Simulation summary

crystal  case  method  remark  result
free-standing (011) slab of antipolar orthorhombic (Pbca) ZrO2 with 7 cation layers  indexed with a = 10.1 Å, b = 5.3 Å, c = 5.1 Å, no adsorbates  r2SCAN+rVV10  not checked against measurements  mean metal–ligand bond distance ⟨d⟩ in metal layer 1 numbered from the surface and averaged over the two faces 2.048 angstrom; mean metal–ligand bond distance ⟨d⟩ in metal layer 2 numbered from the surface and averaged over the two faces 2.141 angstrom; mean metal–ligand bond distance ⟨d⟩ in metal layer 3 numbered from the surface and averaged over the two faces 2.155 angstrom; mean metal–ligand bond distance ⟨d⟩ in metal layer 4 numbered from the surface and averaged over the two faces 2.156 angstrom
free-standing (100) slab of polar orthorhombic (Pca21) Hf0.5Zr0.5O2 with 6 cation layers  c is the polar axis, cation planes alternate between Hf and Zr, in-plane strain +1.5% (biaxial), nothing adsorbed  r2SCAN+rVV10  not checked against measurements; it may have no barrier to the lower form; only metastable  ⟨d_bond⟩ in cation layer 1 from the P+ face 2.063 angstrom; ⟨d_bond⟩ in cation layer 2 from the P+ face 2.122 angstrom; ⟨d_bond⟩ in cation layer 3 from the P+ face 2.138 angstrom; ⟨d_bond⟩ in cation layer 4 from the P+ face 2.139 angstrom; ⟨d_bond⟩ in cation layer 5 from the P+ face 2.126 angstrom; ⟨d_bond⟩ in cation layer 6 from the P+ face 2.061 angstrom
free-standing (111) slab of polar orthorhombic (Pca21) HfO2 with 4 cation layers  P along c, 1 F⁻ adsorbed on the P+ surface and 1 F substituting for O on the P− surface per 45 Å²  r2SCAN+rVV10  not checked against measurements  ⟨d_bond⟩ in cation layer 1 from the P+ face 2.111 angstrom; ⟨d_bond⟩ in cation layer 2 from the P+ face 2.129 angstrom; ⟨d_bond⟩ in cation layer 3 from the P+ face 2.130 angstrom; ⟨d_bond⟩ in cation layer 4 from the P+ face 2.106 angstrom